Q: What does PBEsol give for delafossite AgInO2 (R-3m) (+2.4% biaxial strain in the (0001) plane)?
A: The strain along the (0001) plane normal is -1.366 %.

Task: estimate the PBEsol result for rhombohedral InAlN2 (R-3m) (+1% biaxial strain in the (0001) plane).
Answer: strain along the (0001) plane normal -0.397 %